CoSbTe (P2_13) was studied in vdW-DF3-opt1, where its me* equals 1.47 m0.

RbPtO6I (P312) (under biaxial strain of -0.8% in the (11-20) plane) was studied in GGA-PBEsol (remark: without LO-TO splitting), where its highest Γ-point phonon frequency equals 648 cm^-1.